Computed values

## amorphous InGaZnO4 of low density (4.75 g/cm³), Zn atom (neighbours O at 1.89, 1.90, 2.03 and 2.04 Å; nearest metal In at 2.87 Å; 7.02 Å from the defect) at an O vacancy holding one H (charge 0; as H on metal; the missing O was bonded to 1 In, 1 Ga and 1 Zn; nearest metals In at 2.1 Å, Zn at 2.1 Å, Ga at 3.0 Å, Ga at 3.5 Å and Zn at 3.7 Å)
HSE06 on r2SCAN geometries results
remark: not checked against measurements; a learned potential made the glass; the isotropic part lacks core polarization; this form is never the stable one in HSE06
isotropic ⁶⁷Zn hyperfine coupling: 4.2 MHz
principal ⁶⁷Zn hyperfine value (smallest in size): 3.0 MHz
principal ⁶⁷Zn hyperfine value (middle in size): 3.6 MHz
principal ⁶⁷Zn hyperfine value (largest in size): 5.9 MHz

## amorphous Ga-Zn oxide (Ga:Zn = 1:5), Zn atom (neighbours O at 1.92, 1.95, 1.95 and 2.05 Å; nearest metal Ga at 3.06 Å; 5.05 Å from the defect) at an O vacancy holding one H (charge 0; as H on metal; the missing O was bonded to 4 Zn; nearest metals Zn at 2.0 Å, Zn at 2.0 Å, Zn at 2.1 Å, Zn at 2.3 Å and Zn at 3.5 Å)
LAK on r2SCAN geometries results
remark: not checked against measurements; a learned potential made the glass; it may ionize in a larger cell; the isotropic part lacks core polarization; this form is never the stable one in HSE06
isotropic ⁶⁷Zn hyperfine coupling: 14.2 MHz
principal ⁶⁷Zn hyperfine value (smallest in size): 13.3 MHz
principal ⁶⁷Zn hyperfine value (middle in size): 13.7 MHz
principal ⁶⁷Zn hyperfine value (largest in size): 15.6 MHz